DFT-r2SCAN gives an O atom (of a hydroxyl; neighbours In at 2.14 Å (which has 5 O), In at 2.20 Å (6 O); H at 1.001 Å; 1.0 Å from the defect) at interstitial H (charge -1; as a hydroxyl; nearest metals Ga at 2.3 Å, In at 2.3 Å, In at 2.6 Å, In at 2.9 Å and Ga at 2.9 Å) in non-crystalline In–Ga–Zn oxide with [In]:[Ga]:[Zn] = 3:2:1 (remark: not checked against measurements; a learned potential made the glass; it may ionize in a larger cell; metals trap two of the electrons, and in HSE06 such forms are almost never as stable as charge +1; without the cell's charged background, about 0.2 eV higher per unit of positive charge; with the core hole its sign may differ) an initial-state O 1s core-level binding energy shift relative to the O average in the defect-free film of 0.06 eV and a defect-induced initial-state shift in the O 1s binding energy of the same atom of -0.30 eV. DFT-r2SCAN predicts that an O atom (bonded to 1 Ga and 3 Zn; 3.14 Å from the defect) at an O vacancy holding two H (charge +2; as one H on metal and a hydroxyl; the missing O was bonded to 2 Ga and 1 Zn; nearest metals Ga at 1.8 Å, Zn at 2.2 Å, Ga at 2.9 Å, Zn at 3.1 Å and Ga at 3.2 Å) in a-GaZnO (Ga:Zn = 1:1) (remark: not checked against measurements; a learned potential made the glass; without the cell's charged background, about 0.2 eV higher per unit of positive charge; with the core hole its sign may differ) has an initial-state O 1s core-level binding energy shift relative to the O average in the defect-free film of 1.06 eV and a defect-induced initial-state shift in the O 1s binding energy of the same atom of 0.45 eV. DFT-r2SCAN gives an O atom (bonded to 3 In; to 3 In and 1 Ga without the defect; 1.93 Å from the defect) at an O vacancy (charge +2; the missing O was bonded to 2 In and 1 Ga; nearest metals Ga at 2.1 Å, In at 2.2 Å, In at 2.3 Å, In at 3.1 Å and Zn at 3.4 Å) in non-crystalline In–Ga–Zn oxide with [In]:[Ga]:[Zn] = 3:1:1 (remark: not checked against measurements; a learned potential made the glass; without the cell's charged background, about 0.2 eV higher per unit of positive charge; with the core hole its sign may differ) an initial-state O 1s core-level binding energy shift relative to the O average in the defect-free film of -0.20 eV and a defect-induced initial-state shift in the O 1s binding energy of the same atom of -0.21 eV. DFT-r2SCAN gives an O atom (bonded to 3 Ga; 2.60 Å from the defect) at interstitial H (charge -1; as H on metal; nearest metals Ga at 1.6 Å, Ga at 2.3 Å, Ga at 3.0 Å, Ga at 3.1 Å and Ga at 3.2 Å) in amorphous form of Ga2O3 (remark: not checked against measurements; a learned potential made the glass; usually not the lowest form at this charge; without the cell's charged background, about 0.2 eV higher per unit of positive charge; with the core hole its sign may differ) an initial-state O 1s core-level binding energy shift relative to the O average in the defect-free film of -0.39 eV and a defect-induced initial-state shift in the O 1s binding energy of the same atom of -0.54 eV.